Simulation summary

Calculations on a native Si interstitial (Siᵢ) in low quartz (O₂Si) (charge +3, spin 1/2, about C1 symmetry, nucleus: O with 2 Si at 1.60 to 1.64 Å, 3.02 Å from the atom with the most spin) with PBEsol on HSE06 geometries (remark: this charge is never the stable one) yield an isotropic ¹⁷O hyperfine coupling a of -27.3 MHz, an axial ¹⁷O hyperfine coupling b (A∥ = a + 2b) of -4.32 MHz, a quadrupole coupling eQVzz/h of ¹⁷O of -4.75 MHz and a net spin on the atom (in its Voronoi cell) of 0.040 electrons.

Calculations on the Al–vacancy complex (Al_Zn–V_Zn) in GaInO₄Zn in P2/m (Ga and Zn ordered in rows, charge 0, spin 1/2, about C1 symmetry, nucleus: Ga with 4 O at 1.87 to 1.88 Å, 2.36 Å from the atom with the most spin) with r2SCAN on HSE06 geometries (remark: this charge is never the stable one; the isotropic part lacks core polarization; in a test radical the isotropic part was over 25% off the all-electron value) yield an isotropic ⁶⁹Ga hyperfine coupling a of -67.8 MHz and an axial ⁶⁹Ga hyperfine coupling b (A∥ = a + 2b) of 1.09 MHz.

With rev-vdW-DF2//r2SCAN+rVV10, we obtain for the reaction 1/2 Cl2(g) → Cl(surface) on Ir(111), with a quarter layer of O in fcc hollows (2×2), after adsorbing 7.9 Cl per nm² (1.02 nm² cell) (remark: r2SCAN+rVV10 missed its lab check) a mean reaction energy (from zero up to this coverage) of -1.18 eV and a mean reaction energy (from 3.9 per nm² up to this coverage) of -0.85 eV.

Calculations on the reaction Ru(cymene)* + O* → Ru(cyclo[C(C(CH3)2)CHCHC(CH3)CHCH])* + OH* on Ru(0001) (cymene: p-cymene) with optB88-vdW//rev-vdW-DF2 (remark: this method puts whole depositions too far uphill) yield a reaction energy (each species adsorbed separately) of 0.52 eV.

With HSE06-D3(BJ)//r2SCAN+rVV10, we obtain for the reaction SbH3(g) → SbH2* + H* (dissociative adsorption) at facing atoms of two dimer rows (bare Si and bare Si) on clean Si(001)-(2×1) surface (2.36 nm² cell) (remark: a state with two lone dangling bonds may have a lower, spin-polarized form; its k-points omit Γ, so the gap may be too wide) a calculated gap of the thin slab with its surface states (with the products adsorbed) of 0.93 eV.

Calculations on a Ru atom (bonded to 10 C) of intact adsorbed (2,4-dimethylpentadienyl)(ethylcyclopentadienyl)ruthenium on hydroxylated monoclinic HfO₂(1̄11) surface (2.3 terminal OH/nm², 2.3 bridging OH/nm²) (coverage 0.76 per nm²) with r2SCAN on r2SCAN+rVV10 geometries yield a Bader charge of Ru (ground state) of 0.64 e, a Bader charge of Ru (with the core hole, counting its charge) of 0.37 e and an adsorbate's gain of Bader electrons with the core hole (which overstates the charge transfer) of 0.11.

Calculations on a surface Mo atom (bonded to 10 Mo, and to 2 C and Ru of the adsorbate; 0.1 Å below the adsorbate-free surface's top heavy atom) beside the adsorbed product of the step Ru(dmbd)(CO)3 → Ru(dmbd)(CO)2* + CO* (dmbd = 2,3-dimethylbutadiene) on clean Mo(110) (coverage 0.89 per nm²) with r2SCAN ΔSCF on r2SCAN+rVV10 geometries (remark: its lab check passed, but had no case like this; the product may have lower forms) yield a core-level Mo 3d5/2 binding energy (from the Fermi level, calibrated to one measured line) of 227.45 eV, a core-level Mo 3d5/2 binding-energy shift (relative to the substrate's own line) of -0.44 eV, an initial-state part of the Mo 3d5/2 shift (relative to the substrate's own line) of -0.42 eV and a final-state (screening) part of the Mo 3d5/2 shift (relative to the substrate's own line) of -0.02 eV.

With rev-vdW-DF2, we obtain for Rh(acac)3 adsorbed on Al/Rh-terminated RhAl(110) (acac: acetylacetonate) (remark: this method missed its lab check on binding energies) a harmonic free energy of adsorption at 10 Pa (200 °C) of 0.56 eV, a harmonic free energy of adsorption at 10 Pa (300 °C) of 0.91 eV and a harmonic free energy of adsorption at 10 Pa (400 °C) of 1.26 eV.

Calculations on a C atom (bonded to H, O and 2 C) of intact adsorbed iPrOH on bare α-Al2O3(0001) (coverage 0.73 per nm²) with r2SCAN+rVV10 yield a bond length C-H of 1.09 Å, a bond length C-O of 1.48 Å, a bond length C-C of 1.51 Å and a height above the adsorbate-free surface's top heavy atom of 3.2 Å.

With PBEsol (partly with r2SCAN force constants) + T-matrix and Boltzmann transport, we obtain for vanadium replacing In in bixbyite In₂O₃ (C2-symmetric In site, charge +2, no free-carrier scattering, 1e20 defects/cm³) (remark: the same calculation in r2SCAN missed its lab check on dopants that give free carriers) a mean phonon-defect scattering rate from the mass change alone (0.5 THz) of 0.0052 ns⁻¹, a mean phonon-defect scattering rate from the mass change alone (1 THz) of 0.079 ns⁻¹, a mean phonon-defect scattering rate from the mass change alone (1.5 THz) of 0.39 ns⁻¹, a mean phonon-defect scattering rate from the mass change alone (2 THz) of 1.2 ns⁻¹, a mean phonon-defect scattering rate from the mass change alone (3 THz) of 6.4 ns⁻¹ and a mean phonon-defect scattering rate from the mass change alone (4 THz) of 24 ns⁻¹.

With r2SCAN ΔSCF on r2SCAN+rVV10 geometries, we obtain for a surface Co atom (bonded to 9 Co, and to N and F of the adsorbate; 0.3 Å above the adsorbate-free surface's top heavy atom) beside reacted NF3 (split into N (on Co) and 3 × F (on Co)) on clean Co(0001) (coverage 1.19 per nm²) (remark: its lab check passed, but had no case like this; its calibration, in a metal, may not carry over; other products may be lower; about the mean of a spin-split line) a core-level Co 2p3/2 binding energy (from the Fermi level, calibrated to one measured line) of 778.38 eV.